{"compound": "pristine Rh(111)", "system": "O atom (bonded to 3 Rh of the surface) of reacted RuO4 (split into O3Ru (on Rh) and O (on Rh)), adsorption density 1.01 nm⁻²", "method": "PBEsol ΔSCF on r²SCAN+rVV10 geometries", "remark": "its lab check passed, but had no case like this; other products may be lower", "core-level O 1s binding energy (from the Fermi level, calibrated to one measured line) [eV]": 530.21}
{"compound": "pristine Ir(111)", "system": "O atom (in OH; bonded to H, and to 2 Ir of the surface) of the adsorbed product of the step H2O → OH* + H* (H2O dissociates at a bond to H), adsorption density 0.98 nm⁻²", "method": "r²SCAN ΔSCF on r²SCAN+rVV10 geometries", "remark": "the product may have lower forms", "core-level O 1s binding energy (from the Fermi level, calibrated to one measured line) [eV]": 530.61}